Simulation summary

Within r²SCAN, tetragonal GaTaO4 in I4_1md, tetragonal is found to have a unit cell dimension a of 6.559 Å and a unit-cell parameter c of 6.051 Å.